Compound	Symmetry	Case	Functional	Result
Bi2 U1 Y1	P4/mmm	-	HSEsol	electronic density of states near the Fermi level (within about 0.2 eV) 0.571 states/eV per atom; spin polarization around the Fermi energy 69.56 %; highest spin moment of any atom 2.467 Bohr magnetons
Ni2 Rh1 W1	I4/mmm	(100) plane strained biaxially by -1.5%, remaining dimensions unchanged	DFT (r2SCAN)	electronic density of states near the Fermi level (within about 0.2 eV) 0.641 states/eV per atom; average vF 3.549 10⁵ m/s; E(ε) − E(0) 10.85 meV per atom; direction-averaged in-plane stress σip (positive for tension) -9.691 GPa